crystal, symmetry, case, method, remark, surface formation energy [J m⁻²]
ZrPtSn, F-43m, (111) surface, DFT-r2SCAN, -, 1.71
Ca₃Ag₃Ga₈, "Immm, #71", (112) slab, DFT-r2SCAN, -, 0.98
Mg15HgCd8Te8Se16, P1, (010) surface, DFT-r2SCAN, -, 0.32
tetragonal inverse spinel Zn₂GeO₄, -, (103) slab, DFT-r2SCAN, may be polar, 1.36
MgPd₂Al, "P4/mmm, #123", (103) slab, DFT-r2SCAN, -, 1.42
HgCd₄Te₅, "R3m, #160", (112̄3) slab, r2SCAN+rVV10, -, 0.40
defect stannite ZnGa₂Se₄, "I4̄2m, #121", (001) slab, DFT-r2SCAN, -, 0.50
HgInPSe, R3m, (11-20) surface, r2SCAN+rVV10, -, 0.55
KAgBiCl₅, "C2/c, #15", (102̄) slab, DFT-r2SCAN, perhaps lowered by a distortion, 0.14
Cr3Si-type Mo₃Pt, -, (100) slab, r2SCAN+rVV10, -, 3.26
AgCu₁₆Mg₈Ge₇Te₃₂, "I4̄2m, #121", (101) slab, r2SCAN+rVV10, -, 0.55
Sb3AsSe6, R3, (0001) surface, DFT-r2SCAN, may be polar, 0.17
Ni₅GaAl₂, "I4/mmm, #139", "(114) slab, without spin polarization", DFT-r2SCAN, -, 1.84
Sc₂S₃, "Fddd, #70", (001) slab, DFT-r2SCAN, -, 0.59
ScHf₄TaGe₄, "P4/m, #83", (110) slab, DFT-r2SCAN, -, 1.76
alpha-MnMoO₄, -, (010) slab, r2SCAN+U+rVV10, -, 0.52
Ta4MoFe, P4/mmm, (110) surface, DFT-r2SCAN, -, 2.79
MgTa₂N₄, "Cmcm, #63", (001) slab, DFT-r2SCAN, may be polar, 1.75
Mg₄Al₃Cr₄SbS₁₆, "P2/m, #10", (101̄) slab, DFT-r2SCAN, -, 0.84
CaB₂C₆, "Fmm2, #42", (010) slab, DFT-r2SCAN, may be polar, 1.09
Hf₂Rh₃In₂, "R3m, #160", (011̄8) slab, DFT-r2SCAN, -, 1.68
Pd₅Se₄, "I4/m, #87", (110) slab, DFT-r2SCAN, -, 0.32
Gd₃InSi, "Cmmm, #65", (311) slab, DFT-r2SCAN, -, 1.07
LaGd2Ni9, R-3m, (11-26) surface, DFT-r2SCAN, -, 1.65